Q: What does r²SCAN+D3(BJ) give for ScInN₂ in P4/nmm, tetragonal?
A: The CBM effective mass is 0.34 mₑ.

Q: What does PBEsol give for Y₂Sc₆N in Fm3̄m, cubic?
A: The bulk elastic modulus is 48 GPa.

Task: estimate the DSH result for CuNCO in P2₁/m, monoclinic.
Answer: calculated bandgap energy 5.83 eV

Q: What does HISS+SOC give for ZrPt₂SSe₅ in P3m1, trigonal (+2.25% [0001] uniaxial strain, lateral dimensions fixed)?
A: The calculated bandgap energy is 0.28 eV.